Calculations on Br migration by the interstitial mechanism in ZrSiO4 (I41/amd) (path: the lowest for long-range travel along one line, charge +1) with HSE (remark: a rival form or path lies close; not checked against measurements) yield a migration volume (positive if pressure raises the barrier) of 3.8 Å³, a slope of the migration barrier with tensile biaxial strain in the (001) plane of -131 meV/%, a slope of the migration barrier with tensile strain under uniaxial stress along [100] (minimum over orientations) of -197 meV/% and a slope of the migration barrier with tensile strain under uniaxial stress along [100] (maximum over orientations) of 73 meV/%.

Calculations on migration of the gold interstitial in cubic scandium(III) oxide (#206) (path: the lowest for long-range travel, charge +1) with GGA-PBEsol (remark: a rival form or path lies close; not checked against measurements) yield a migration volume (positive if pressure raises the barrier) of 7.0 Å³, a slope of the migration barrier with tensile biaxial strain in the (001) plane (minimum over orientations) of -116 meV/%, a slope of the migration barrier with tensile biaxial strain in the (001) plane (maximum over orientations) of -50 meV/%, a slope of the migration barrier with tensile strain under uniaxial stress along [110] (minimum over orientations) of -143 meV/% and a slope of the migration barrier with tensile strain under uniaxial stress along [110] (maximum over orientations) of 76 meV/%.

With GGA-PBEsol, we obtain for migration of the palladium interstitial in wurtzite zinc(II) oxide (path: the lowest for long-range travel, charge 0) (remark: a rival form or path lies close; not checked against measurements) a migration volume (positive if pressure raises the barrier) of 0.2 Å³, a slope of the migration barrier with tensile biaxial strain in the (001) plane of -9 meV/%, a slope of the migration barrier with tensile strain under uniaxial stress along [100] (minimum over orientations) of -6 meV/% and a slope of the migration barrier with tensile strain under uniaxial stress along [100] (maximum over orientations) of 4 meV/%.

With HSE, we obtain for Pd migration by the interstitial mechanism in rutile GeO2 (P42/mnm) (path: the lowest for long-range travel along one line, charge 0) (remark: a rival form or path lies close; not checked against measurements) a migration volume (positive if pressure raises the barrier) of 1.6 Å³, a slope of the migration barrier with tensile biaxial strain in the (001) plane of -127 meV/%, a slope of the migration barrier with tensile strain under uniaxial stress along [100] (minimum over orientations) of -49 meV/% and a slope of the migration barrier with tensile strain under uniaxial stress along [100] (maximum over orientations) of -21 meV/%.

With r²SCAN, we obtain for migration of the Y_{In}–V_{In} pair in ZB indium(III) phosphide (path: the lowest for long-range travel, charge -3) (remark: a rival form or path lies close; this method missed its lab check) a migration volume (positive if pressure raises the barrier) of -1.3 Å³, a slope of the migration barrier with tensile biaxial strain in the (001) plane (minimum over orientations) of -43 meV/%, a slope of the migration barrier with tensile biaxial strain in the (001) plane (maximum over orientations) of 85 meV/%, a slope of the migration barrier with tensile strain under uniaxial stress along [110] (minimum over orientations) of -27 meV/% and a slope of the migration barrier with tensile strain under uniaxial stress along [110] (maximum over orientations) of 77 meV/%.